Calculated properties

Ga7Te10 in R32, at 600 K by r2SCAN+rVV10 => phonon frequency below which 50% of the heat is carried for a grain size of 100 nm 21 cm^-1, phonon frequency below which 90% of the heat is carried for a grain size of 100 nm 65 cm^-1
HgGa4Sb4Te in R3m, evaluated at temperature T = 600 K by r2SCAN+rVV10 => phonon frequency below which 50% of the heat is carried for a grain size of 100 nm 58 cm^-1, phonon frequency below which 90% of the heat is carried for a grain size of 100 nm 94 cm^-1
Fe6Ge5 in C2/m, evaluated at temperature T = 600 K by DFT (r2SCAN) => phonon frequency below which 50% of the heat is carried for a grain size of 100 nm 63 cm^-1, phonon frequency below which 90% of the heat is carried for a grain size of 100 nm 185 cm^-1
BaGaAlSe4 in P4/nbm, evaluated at temperature T = 600 K by r2SCAN+rVV10 => phonon frequency below which 50% of the heat is carried for a grain size of 100 nm 50 cm^-1, phonon frequency below which 90% of the heat is carried for a grain size of 100 nm 144 cm^-1
KAgTe in P63/mmc, evaluated at temperature T = 300 K by r2SCAN+rVV10 => phonon frequency below which 50% of the heat is carried for a grain size of 100 nm 37 cm^-1, phonon frequency below which 90% of the heat is carried for a grain size of 100 nm 83 cm^-1
HgZnSe2 in I-42d, evaluated at temperature T = 300 K by r2SCAN+rVV10 => phonon frequency below which 50% of the heat is carried for a grain size of 100 nm 46 cm^-1, phonon frequency below which 90% of the heat is carried for a grain size of 100 nm 112 cm^-1
calcium magnesium orthosilicate olivine, evaluated at temperature T = 600 K by DFT (r2SCAN) => phonon frequency below which 50% of the heat is carried for a grain size of 100 nm 103 cm^-1, phonon frequency below which 90% of the heat is carried for a grain size of 100 nm 335 cm^-1
tetragonal inverse spinel magnesium orthostannate, evaluated at temperature T = 300 K by DFT (r2SCAN) => phonon frequency below which 50% of the heat is carried for a grain size of 100 nm 90 cm^-1, phonon frequency below which 90% of the heat is carried for a grain size of 100 nm 221 cm^-1
MgTi2O5 in Cmc21, at 300 K by DFT (r2SCAN) => phonon frequency below which 50% of the heat is carried for a grain size of 100 nm 98 cm^-1, phonon frequency below which 90% of the heat is carried for a grain size of 100 nm 314 cm^-1
CsFeMo2O8 in P-3, evaluated at temperature T = 300 K by r2SCAN+U => phonon frequency below which 50% of the heat is carried for a grain size of 100 nm 69 cm^-1, phonon frequency below which 90% of the heat is carried for a grain size of 100 nm 325 cm^-1
LaYO2(CN2) in P3m1, at 300 K by DFT (r2SCAN) => phonon frequency below which 50% of the heat is carried for a grain size of 100 nm 92 cm^-1, phonon frequency below which 90% of the heat is carried for a grain size of 100 nm 169 cm^-1
Ba3ZnTa2O9 in P-3m1, at 300 K by DFT (r2SCAN) => phonon frequency below which 50% of the heat is carried for a grain size of 100 nm 109 cm^-1, phonon frequency below which 90% of the heat is carried for a grain size of 100 nm 353 cm^-1